[PET-OMat-S (machine-learned potential)] ThPd in Pnma, (001) surface, 8.7 Å thick: surface energy = 1.27 J/m2
[SevenNet-0 (machine-learned potential)] PdNiSi2 in P21/m, (001) surface, 11.7 Å film: surface energy = 1.02 J/m2
[PBE] ordered CdS0.6Se0.4 in R3m, (11-20) surface, 4.3 Å thick: surface energy = 0.24 J/m2
[PET-MAD-S 1.6 (machine-learned potential)] magnesium silicon nitride in R-3m, (11-20) surface, 8.5 Å thick: surface energy = 2.18 J/m2
[PBEsol] RuPt in P-6m2, (11-20) surface, 6.8 Å thick: surface energy = 2.75 J/m2
[r2SCAN] TiV4Si3 in I4/mcm, (101) surface, 4.2 Å thick (remark: doubtful: it includes the strain energy of another functional's geometry): surface energy = 2.16 J/m2
[PBEsol] FeCoB2 in Pmc2_1, (010) surface, 11.7 Å thick: surface energy = 3.51 J/m2
[PBE] L10 iron palladium, (110) surface, 3.8 Å thick: surface energy = 1.73 J/m2
[MACE-MPA-0 (machine-learned potential)] VMnB8 in P2/m, (110) surface, 4.9 Å thick: surface energy = 2.00 J/m2
[r2SCAN] zirconium(IV) oxide in Pnma, (010) surface, 4.0 Å thick (remark: doubtful: it includes the strain energy of another functional's geometry): surface energy = 0.61 J/m2; vs experiment: ZrO2 (monoclinic, P21/c): mean surface energy = 3.4 J/m² (surface enthalpy, anhydrous surface, averaged over facets, calorimetry on nanoparticles)
[SCAN] GaBP2 in P3m1, (11-20) surface, 3.5 Å thick (remark: doubtful: it includes the strain energy of another functional's geometry): surface energy = 0.48 J/m2
[TPSS] Cd2MgS3 in P3m1, (11-20) surface, 6.1 Å thick (remark: doubtful: it includes the strain energy of another functional's geometry): surface energy = 0.44 J/m2